Calculated properties

LiIBr2 (space group R-3m); DFT (r2SCAN); hole mass (harmonic mean over directions) 1.061 m_e
V$_{6}$NiSn (space group Pm$\bar{3}$); SevenNet-l3i5 (machine-learned potential); longitudinal speed of sound in a polycrystal 5.292 km/s; transverse speed of sound in a polycrystal 2.202 km/s; elastic Debye temperature 307.8 K
Co2NiAl3 (space group P3m1); EAM (force field); elastic constant C44 36.89 GPa; Poisson's ratio (Hill average) 0.290; longitudinal speed of sound in a polycrystal 4.845 km/s; transverse speed of sound in a polycrystal 2.637 km/s; elastic Debye temperature 365.4 K
molybdenum(IV) sulfide (MoS$_{2}$) (space group P6$_{3}$mc); r2SCAN+D3(BJ); formation energy -0.76 eV/atom [experiment: MoS2 (P63/mmc): formation enthalpy = -276.1 kJ/mol (single crystal, 298 K)]
Cs$_{2}$PtTeO$_{6}$ (space group P$\bar{3}$m1); DFT (r2SCAN); shear modulus (Hill average) 14.26 GPa; Young's modulus (Hill average) 37.95 GPa; elastic constant C11 42.39 GPa; elastic constant C12 19.18 GPa; elastic constant C13 6.93 GPa; elastic constant C33 260.8 GPa
Co$_{2}$Pt (space group C2/m), parallel spins; DFT (r2SCAN); magnetic moment 1.36 μB/atom
C$_{4}$H$_{6}$N$_{4}$O$_{3}$Se$_{2}$ (space group P$\bar{1}$); rVV10 (remark: doubtful); hole mass (harmonic mean over directions) 5.417 m_e
Ag$_{2}$SiS$_{2}$Se (space group Imm2); hybrid DFT (HSE06) (remark: doubtful: it includes the strain energy of another functional's geometry); formation energy -0.40 eV/atom
Nb$_{5}$Mo$_{4}$ (space group P$\bar{3}$m1); DFT (PBEsol) (remark: without LO-TO splitting); highest zone-center phonon 249 cm-1
Ru3Ir2Cu2 (space group R-3m); DFT (LDA); density of states within about 0.2 eV of the Fermi level 0.868 states/eV per atom
LaPdInGa$_{2}$ (space group Imm2), +3% (100) biaxial strain; vdW-DF-C09; density of states within about 0.2 eV of the Fermi level 0.543 states/eV per atom
TiAl3-type Pd$_{3}$In (space group I4/mmm), -1% (001) biaxial strain; PET-OMat-S (machine-learned potential); volume 16.4 Å³/atom